First-principles data

sapphire (aluminum oxide), Y_{Al}–F_{O}, charge 0, spin 1/2, about C1 symmetry, nucleus: F with 2 Al at 1.72 to 1.86 Å and 1 Y at 2.12 Å, part of the defect, 2.12 Å from the atom with the most spin by DFT-HSE06 (remark: this charge is never the stable one; in a test radical the isotropic part was over 25% off the all-electron value) → ¹⁹F principal hyperfine coupling constant (smallest in magnitude) 468 MHz, intermediate-magnitude principal value of the ¹⁹F hyperfine tensor 473 MHz, largest-magnitude ¹⁹F HFC tensor principal component 715 MHz, core-electron contribution A1c to the ¹⁹F Fermi contact term -44.5 MHz
cubic Y2O3 (space group Ia-3), F on O's site next to a vacancy of Y, charge -1, spin 1/2, on the Y site with 6 O at a mean 2.28 Å, about C1 symmetry, nucleus: F with 3 Y at 2.26 to 2.41 Å, part of the defect, 5.05 Å from the atom with the most spin by DFT-HSE06 (remark: this charge is never the stable one; in a test radical the isotropic part was over 25% off the all-electron value) → ¹⁹F principal hyperfine coupling constant (smallest in magnitude) -0.53 MHz, intermediate-magnitude principal value of the ¹⁹F hyperfine tensor -0.55 MHz, largest-magnitude ¹⁹F HFC tensor principal component 1.11 MHz, core-electron contribution A1c to the ¹⁹F Fermi contact term 0.01 MHz
ZrSiO4 (space group I41/amd), F on O's site next to interstitial H, charge +1, spin 1/2, about C1 symmetry, nucleus: F with 1 Si at 1.66 Å and 2 Zr at 2.35 to 2.54 Å, part of the defect, 2.35 Å from the atom with the most spin by DFT-HSE06 (remark: this charge is never the stable one; in a test radical the isotropic part was over 25% off the all-electron value) → ¹⁹F principal hyperfine coupling constant (smallest in magnitude) -14.3 MHz, intermediate-magnitude principal value of the ¹⁹F hyperfine tensor -18.9 MHz, largest-magnitude ¹⁹F HFC tensor principal component 20.4 MHz, core-electron contribution A1c to the ¹⁹F Fermi contact term -6.10 MHz
diamond cubic Si (space group Fd-3m), Te on Si's site next to interstitial F, charge 0, spin 1/2, about C3v symmetry, nucleus: F with 1 Si at 1.72 Å, part of the defect, 6.02 Å from the atom with the most spin by DFT-HSE06 (remark: the cell is far too small for this state; sensitive to the k-mesh; in a test radical the isotropic part was over 25% off the all-electron value) → ¹⁹F principal hyperfine coupling constant (smallest in magnitude) 24.9 MHz, intermediate-magnitude principal value of the ¹⁹F hyperfine tensor 24.9 MHz, largest-magnitude ¹⁹F HFC tensor principal component 29.8 MHz, core-electron contribution A1c to the ¹⁹F Fermi contact term -0.35 MHz
rutile (titania), F_{O}–Al_{Ti}, charge +1, spin 1/2, about C1 symmetry, nucleus: F with 1 Al at 1.92 Å and 2 Ti at 2.16 to 2.21 Å, part of the defect, 2.78 Å from the atom with the most spin by DFT-HSE06 (remark: in a test radical the isotropic part was over 25% off the all-electron value) → ¹⁹F principal hyperfine coupling constant (smallest in magnitude) -4.69 MHz, intermediate-magnitude principal value of the ¹⁹F hyperfine tensor -9.35 MHz, largest-magnitude ¹⁹F HFC tensor principal component -10.1 MHz, core-electron contribution A1c to the ¹⁹F Fermi contact term 0.76 MHz
monoclinic HfO2 (space group P21/c), Nb on Hf's site next to interstitial F, charge -2, spin 1, about C1 symmetry, nucleus: F with 3 Hf at 2.19 to 2.40 Å and 5 O at 2.28 to 2.51 Å, part of the defect, 3.26 Å from the atom with the most spin by DFT-HSE06 (remark: in a test radical the isotropic part was over 25% off the all-electron value) → ¹⁹F principal hyperfine coupling constant (smallest in magnitude) -1.08 MHz, intermediate-magnitude principal value of the ¹⁹F hyperfine tensor -2.07 MHz, largest-magnitude ¹⁹F HFC tensor principal component 7.20 MHz, core-electron contribution A1c to the ¹⁹F Fermi contact term -1.03 MHz